{"formula": "Na2CrCl4", "sg": "P2_1/c", "xc": "DFT-PBE", "net magnetization [μB per atom]": 0.0}
{"formula": "SrFe2F6", "sg": "Fddd", "xc": "r²SCAN+U", "heat of formation [eV atom⁻¹]": -3.1}